Simulation summary

bare monoclinic HfO2(-111), reaction AlMe2Cl → AlMeCl* + Me* (dissociative adsorption), 1.31 nm² cell
functional: RPBE//r2SCAN+rVV10
remark: not checked against measurements; other bonds change too
reaction energy ΔE (separated reactants → product): -0.66 eV